First-principles data

AgBS2O8 [P4/ncc] by r2SCAN -> Bader partial charge averaged over Ag sites 0.85 e, Bader partial charge averaged over B sites 2.45 e, Bader partial charge averaged over S sites 4.05 e, Bader partial charge averaged over O sites -1.43 e
Sr$_2$Ni$_3$ [Cmce] by r2SCAN (remark: metallic, and in good metals electrons carry most of the heat) -> Pugh's ductility index (B/G) 2.29, compressional wave velocity 4.05 km s⁻¹, transverse sound velocity 2.13 km s⁻¹, average acoustic velocity 2.38 km s⁻¹, θ$_{Debye}$ 261 K, minimum lattice contribution to the thermal conductivity 0.63 W m-1 K-1
MgCoAl$_3$ [Pnma] by r2SCAN -> Co–Al nearest-neighbor distance 2.36 Å, Mg–Co nearest-neighbor distance 2.74 Å
Rb$_4$IO$_5$ [I4] by r2SCAN shifted to the HSE06 gap -> long-wavelength index of refraction 1.77, optical permittivity ε$_{opt}$ 3.13, 589 nm refractive index 1.73, zero-frequency electronic birefringence Δn(0) 0.154, refractive-index anisotropy at 589 nm 0.104, photon energy hν at the 1 per micron onset of direct absorption 1.88 eV
ZnScInTe$_3$ [Pnma] by r2SCAN+rVV10 -> electric field gradient V$_{zz}$ at Zn 1.51 ×10²¹ V/m², zinc electric field gradient (EFG) asymmetry parameter 0.99, absolute value of eQV_zz/h at the zinc nucleus 4.45 MHz, highest-frequency Zn NQR line 1.18 MHz, electric field gradient V$_{zz}$ at Sc 1.65 ×10²¹ V/m², scandium electric field gradient (EFG) asymmetry parameter 0.51
LuYO3 [P63/mmc] by r2SCAN -> electron effective mass m$_n$* (density of states) 0.45 m0, 300 K effective density of conduction-band states N$_C$ 7.6e+18 per cm³, gap to the next-higher conduction band 0.43 eV, m$_h$ 1.5 m0, hole DOS effective mass 1.6 m0, effective DOS N$_v$ (T = 300 K) 5.3e+19 per cm³
Pd2PtAu2 [R-3m] by r2SCAN -> atomic volume 16.0 Å³ per atom
La4Pd2Au5 [P2/m] by r2SCAN -> PDOS(E$_F$) of lanthanum 5d orbitals per eV per atom of La 1.02, PDOS(E$_F$) of lanthanum 4f orbitals per eV per atom of La 0.11, PDOS(E$_F$) of palladium 4d orbitals per eV per atom of Pd 0.14, PDOS(E$_F$) of gold 5d orbitals per eV per atom of Au 0.059